We ran MACE-MPA-0+D3(BJ) (machine-learned potential) on Br8SnZr (P2, #3) and found that its shear modulus (Hill average) is 5.20 GPa, its Young's modulus (Hill average) is 12.99 GPa and its Poisson's ratio (Hill average) is 0.248.
We ran DFT (r2SCAN) on Mg3SnSe4 (Cmmm) and found that its shear modulus (Hill average) is 37.04 GPa, its Young's modulus (Hill average) is 92.80 GPa, its Poisson's ratio (Hill average) is 0.253, its longitudinal speed of sound in a polycrystal is 4.879 km/s and its transverse speed of sound in a polycrystal is 2.806 km/s.
We ran DFT (r2SCAN) on Ba2O6RhTa (Fm-3m, #225) and found that its shear modulus (Hill average) is 101.6 GPa, its Young's modulus (Hill average) is 256.0 GPa, its elastic constant C11 is 346.7 GPa, its elastic constant C12 is 93.62 GPa and its elastic constant C44 is 87.65 GPa.
We ran DFT (r2SCAN) on GeMgO3 (R32, #155) and found that its shear modulus (Hill average) is 113.3 GPa, its Young's modulus (Hill average) is 285.7 GPa, its elastic constant C11 is 348.9 GPa, its elastic constant C12 is 135.8 GPa and its elastic constant C13 is 107.5 GPa.
We ran SevenNet-0 (machine-learned potential) on InN4Sc2Y (Pmm2, #25) and found that its shear modulus (Hill average) is 89.82 GPa, its Young's modulus (Hill average) is 230.7 GPa, its Poisson's ratio (Hill average) is 0.284, its longitudinal speed of sound in a polycrystal is 7.235 km/s, its transverse speed of sound in a polycrystal is 3.973 km/s and its elastic Debye temperature is 564.3 K.
We ran SevenNet-l3i5 (machine-learned potential) on Ta2CuAl (I4/mmm) and found that its shear modulus (Hill average) is 46.36 GPa, its Young's modulus (Hill average) is 127.1 GPa, its elastic constant C11 is 193.7 GPa, its elastic constant C12 is 149.4 GPa, its elastic constant C13 is 141.3 GPa and its elastic constant C33 is 223.9 GPa.
When MgLi2SiSe4 (I-42m) is calculated with PET-OMAD-S (machine-learned potential), the shear modulus (Hill average) is 14.91 GPa, the Young's modulus (Hill average) is 39.47 GPa, the elastic constant C11 is 55.58 GPa, the elastic constant C12 is 35.56 GPa, the elastic constant C13 is 27.62 GPa and the elastic constant C33 is 46.10 GPa.
We ran DFT (PBEsol) on Li2NaO4Ta (C2/m, #12) and found that its shear modulus (Hill average) is 42.11 GPa, its Young's modulus (Hill average) is 99.98 GPa, its highest zone-centre vibration of the computed cell is 720.1 cm⁻¹, its Poisson's ratio (Hill average) is 0.187, its longitudinal speed of sound in a polycrystal is 4.510 km/s and its transverse speed of sound in a polycrystal is 2.798 km/s.